DFT results

Crystal	Space group	Method	Result	experimental value
TlMoF4	C2	DFT-r2SCAN	theoretical minimum vertical gap between the valence and conduction bands 2.50 eV	-
HfTi2	P6/mmm	DFT-r2SCAN	bulk modulus K 116 GPa	-
Cu1 Li1 Mn1 S2	P2_1/m	DFT-r2SCAN	V/N 16.6 A^3/atom	-
Cl6 Cs1 K1 V2	Pmmn	r2SCAN+rVV10	site magnetic moment (max.) 2.36 μ_B; net magnetization 0.00 T; ferromagnetic stabilization energy relative to the lowest competing magnetic order -169 meV per magnetic atom	-
Ga1 Li1 O4 Si1	I-4	DFT-PBE	formation energy -2.34 eV per atom	-
Co1 Mn2 O4	I4_1/a	r2SCAN+rVV10	mass density 5.28 g/cm^3; energy relative to competing phases 13 meV per atom; E_coh 5.21 eV per atom	-
Ag1 Fe3 Se5	P1	DFT-HSE06	theoretical minimum vertical gap between the valence and conduction bands 1.60 eV; mass density 4.95 g/cm^3	-
orthorhombic perovskite NaMgF3	-	DFT-HSE06	theoretical minimum vertical gap between the valence and conduction bands 9.56 eV	-
B4 Ce1 Ir1 Os3	P2	DFT-PBE	site magnetic moment (max.) 0.32 μ_B; net magnetization 0.02 T; absolute DOS spin polarization at EF 40 %; ferromagnetic stabilization energy relative to the lowest competing magnetic order 0.0 meV per magnetic atom	-
Ag2 Ba1 S4 Sn1	I222	r2SCAN+rVV10	mass density 5.04 g/cm^3; energy relative to competing phases -30 meV per atom; E_coh 3.97 eV per atom	density 5.022 g/cm³ (orthorhombic, X-ray density)
Ir2 S3	R-3c	DFT-r2SCAN	V/N 16.4 A^3/atom	-
Gd3InN	Pm-3m	DFT-r2SCAN	net magnetic moment μ 4.39 μB per atom	-
Cs1 F6 Hf1 Na1	Amm2	DFT-HSE06	V/N 18.6 A^3/atom	-
Ba1 Mn2 O6 Sb1	P1	DFT-r2SCAN	site magnetic moment (max.) 4.19 μ_B; net magnetization 0.09 T; ferromagnetic stabilization energy relative to the lowest competing magnetic order -12 meV per magnetic atom	-
Mn3Zn2	I4/mmm	DFT-r2SCAN	net magnetic moment μ 0.00 μB per atom	-
ordered Cd0.5Zn0.5S	I-42d	r2SCAN+rVV10	formation energy -0.88 eV per atom	-